Computed values

| Compound | Space group | System | Functional | Result |
|---|---|---|---|---|
| CuNi₅ | P4/mmm | - | HSE | density of states within about 0.2 eV of the Fermi energy 0.413 states/eV per atom; degree of spin polarisation around EF -48.38 %; largest local spin magnetic moment μ_spin 1.012 μ_B |
| Pd₅Fe₃(110) slab | P4/mmm | 3.8 Å slab | PBEsol+SOC | density of states within about 0.2 eV of the Fermi energy 1.046 states/eV per atom; largest local spin magnetic moment μ_spin 3.170 μ_B; largest orbital moment magnitude on any atom 0.054 μ_B |
| GaScY(001) slab | Pnma | 8.2 Å slab | r2SCAN-L | density of states within about 0.2 eV of the Fermi energy 1.235 states/eV per atom |
| SnPt₈(001) slab | I4/mmm | 5.9 Å slab | r²SCAN | density of states within about 0.2 eV of the Fermi energy 1.015 states/eV per atom |
| Pt | - | thin film exposing the (101̄0) face, approximately 10 Å thick, with Rh on the outermost Pt sites | WC | density of states within about 0.2 eV of the Fermi energy 1.760 states/eV per atom |
| Be₄B(100) slab | P4/nmm | 6.7 Å slab | BEEF-vdW | density of states within about 0.2 eV of the Fermi energy 0.188 states/eV per atom |
| NiPt₅Fe₄(110) slab | P4/mmm | 7.6 Å slab | HSE | density of states within about 0.2 eV of the Fermi energy 0.322 states/eV per atom; degree of spin polarisation around EF -29.30 % |
| Ti₂HfN(100) slab | Cmmm | 4.6 Å slab | GGA-PBEsol | density of states within about 0.2 eV of the Fermi energy 1.319 states/eV per atom |